{"formula": "H/Si0.5Ge0.5(100)-(2×1) at a coverage of one H on each dimer atom", "case": "etch step (*Si)Ge(OH)3 + H2O(g) + H2O(g) → *SiH + Ge(OH)4(g) + H2O(g) (H2O breaking the last Ge-Si back bond, with a second H2O as the proton's relay; once the site has reacted with 2 H2O), scission of the 2.39 Å bond at the Ge with starting bonds Ge-O 1.78, 1.79, 1.80 Å and Ge-Si 2.39 Å, in-plane cell area 1.22 nm²", "xc": "r²SCAN+rVV10", "remark": "may include the relief of strain in an etched pit; one random arrangement of the alloy", "length of the new silicon–hydrogen bond in the reaction product [Å]": 1.49}